rhombohedral Ba₂SbBr [R-3m]; PBEsol; calculated smallest direct gap: 0.877 eV
orthorhombic CaO₃ [Aea2]; PBEsol; static dielectric constant: 10
HfIn6 [Fm-3m]; PBEsol; formation energy: -0.1 eV/atom
orthorhombic Ag₂TiSc [Pmma]; PBEsol+SOC; density of states within about 0.2 eV of the Fermi level: 1.119 states/eV per atom; largest spin moment on one atom: 0.613 μB; largest orbital moment on one atom, in size: 0.009 μB
hexagonal TaN [P-62m], (0001) biaxial strain, ε = -0.8%; PBEsol; density of states within about 0.2 eV of the Fermi level: 0.096 states/eV per atom; energy relative to the unstrained cell: 3.231 meV/atom; mean in-plane stress, positive in tension: -5.811 GPa
trigonal MoVNb [P3m1]; RPA@r2SCAN; formation energy: -0.1 eV/atom
HfTi2Te3H6 [Cm]; PBEsol; density of states within about 0.4 eV of the Fermi level: 0.258 states/eV per atom; highest zone-centre vibration of the computed cell: 1293 cm⁻¹; energy of mixing from HfTeH2 and TiTeH2 in the R3m structure: 9.503 meV/atom
monoclinic Co₂SbAsTe₂ [P2₁]; r2SCAN+rVV10; formation energy: -0.2 eV/atom
Hf3ZrC4 [P4/mmm]; WC; formation energy: -1.0 eV/atom
rhombohedral MnV₃Zr₂ [R-3m]; HISS (remark: without LO-TO splitting); highest zone-center phonon frequency: 297 cm-1
hcp Li; PBEsol (remark: doubtful); transverse speed of sound in a polycrystal: 2.872 km/s; elastic Debye temperature: 353.4 K; vs experimental value: Debye temperature = 355 K (hcp, calorimetric, low-temperature limit); Li (β (bcc, A2), Im-3m): transverse speed of sound = 2820 m/s
rhombohedral Bi₂Pb₃Te₆ [R-3m]; DD-r2SCANH+SOC (remark: doubtful: the gap is so narrow that the bands may be crossed or inverted); calculated band gap: 0.0 eV